Calculated properties

Cl3Sc (R-3, rhombohedral)
functional: r2SCAN+rVV10
hole effective mass m_h* harmonically averaged over directions: 1.528 m_0

HfO6Si2 (C222, orthorhombic)
functional: DFT (LDA)
remark: doubtful
hole effective mass m_h* harmonically averaged over directions: 1.905 m_0

brownmillerite-type In2O5Sr2
functional: DFT (PBEsol)
remark: doubtful
hole effective mass m_h* harmonically averaged over directions: 0.749 m_0

Sr2ScNbO6 (Amm2), +1.5% biaxial strain in the (010) plane
functional: DFT (PBEsol)
remark: doubtful
hole effective mass m_h* harmonically averaged over directions: 1.481 m_0

Ta3VN4O4 (Cm)
functional: rSCAN
remark: doubtful
hole effective mass m_h* harmonically averaged over directions: 1.392 m_0

moschelite (HgI) (I4/mmm), at 1 GPa
functional: rev-vdW-DF2
hole effective mass m_h* harmonically averaged over directions: 0.439 m_0

BaO (P4/nmm, tetragonal), on the lattice of PbO
functional: DFT (PBE)
remark: doubtful
hole effective mass m_h* harmonically averaged over directions: 1.484 m_0

O10Ta3V (Pm, monoclinic)
functional: AM05
hole effective mass m_h* harmonically averaged over directions: 3.056 m_0

ordered BaZr0.5Ti0.5O3 (Fm-3m, cubic), +1% uniaxial strain along [110]
functional: DFT (PBE)
hole effective mass m_h* harmonically averaged over directions: 1.194 m_0
strain energy E_s: 1.092 meV per atom
σ (uniaxial, tension positive): 2.481 GPa

Li2NbO6V (R-3, rhombohedral)
functional: DFT (PBE)
hole effective mass m_h* harmonically averaged over directions: 2.046 m_0
G_VRH: 99.71 GPa
E_Hill: 242.9 GPa
elastic constant C11: 278.0 GPa
elastic constant C12: 57.58 GPa

TiSi2O6 (C2), -1% biaxial strain in the (001) plane
functional: DFT (PBE)
hole effective mass m_h* harmonically averaged over directions: 2.632 m_0
strain energy E_s: 0.795 meV per atom
⟨σ_∥⟩ (tension positive): -0.633 GPa

ordered PbHf0.5Ti0.5O3 (P4mm, tetragonal), +2% biaxial strain in the (001) plane, other dimensions held
functional: DFT (PBE)
hole effective mass m_h* harmonically averaged over directions: 0.623 m_0
strain energy E_s: 9.688 meV per atom
⟨σ_∥⟩ (tension positive): 5.625 GPa